compound & space group & system & theory & energy of mixing [meV atom⁻¹] & alloy interaction parameter [eV per shared site] & net spin moment m$_{s}$ [Bohr magnetons per atom] & ρ [g/cm³] & deviation from Vegard's law, (V − V$_{Vegard}$)/V$_{Vegard}$ [%] \\
\hline
GdTi$_{0.125}$Sc$_{0.875}$O$_{3}$ & Pnma & disordered solid solution & r²SCAN+U & 1.8 & 0.084 & 1.38 & 6.69 & 0.0 \\